Calculated properties

- Sc2AsTe(10-14) [R-3m, No. 166]: r2SCAN surface energy per unit area 0.6 J/m²
- Be2PbSiP4(001) [I-4, No. 82]: r2SCAN surface energy per unit area 0.8 J/m²
- LiCu2(211) [Fd-3m, No. 227]: r2SCAN surface energy per unit area 1.3 J/m²
- KCu2TaSe4 [Ama2], (010) surface: r2SCAN surface energy per unit area 0.1 J/m²
- LiIrIn2(111) [Fm-3m, No. 225], alt. termination: r2SCAN surface energy per unit area 0.9 J/m²
- MnNb2Te6(20-1) [C2/m, No. 12]: r2SCAN surface energy per unit area 0.1 J/m²
- YNbN2 [Pnma], (014) surface: r2SCAN surface energy per unit area 1.9 J/m²
- LaAu3 [P63/mmc], (11-20) surface: r2SCAN surface energy per unit area 0.8 J/m²